Calculated properties

At the optB88-vdW level, an atomically thin sheet of Pd5SnTe2 [I4/mmm] (2L) shows a vacuum work function of 4.35 eV.
According to HSEsol, a CaMgAgGa(110) slab [F-43m] (t_film = 9.8 Å) has a vacuum work function of 3.19 eV.
At the DFT-r2SCAN level, S(Cl) in a sheet of SbSeCl (1/12 substitution) (remark: doubtful) shows a vacuum work function of 5.86 eV.
According to v2-sregTM, a BaPd2GeAs(100) slab [I4/mmm] (t_film = 8.8 Å) has a vacuum work function of 3.65 eV.
According to DFT-HSE06, a Ta2W(110) slab [Cmcm] (t_film = 9.4 Å) has a vacuum work function of 3.65 eV.
According to v2-sregTM, a thin (010)-oriented layer of La3In2 (about 7 Å thick, with gallium in place of the outermost indium) has a vacuum work function of 3.90 eV.
According to r²SCAN+D3(BJ)-ATM, the (010) surface of YbPtGe [Pnma] (6.5 Å film) has a vacuum work function of 3.91 eV.
According to DFT (LDA), the (110) surface of RuPdAs [F-43m] (10.1 Å film) has a vacuum work function of 5.00 eV.
At the r²SCAN+rVV10 level, a TiPtNiZn(100) slab [I-4m2] (t_film = 3.8 Å) (remark: doubtful) shows a vacuum work function of 4.58 eV.
According to DFT-PBEsol, a Ti4MnSe8(001) slab [F-43m] (t_film = 15.5 Å) has a vacuum work function of 4.92 eV.
At the DFT-r2SCAN level, a (110) film of MoMn2Al (about 8 Å thick, with Sn for the outermost Al) (remark: doubtful) shows a vacuum work function of 4.42 eV.
At the DFT-HSE06 level, an In2GaAs2Sb(10-10) slab [P-3m1] (t_film = 13.6 Å) shows a vacuum work function of 4.58 eV.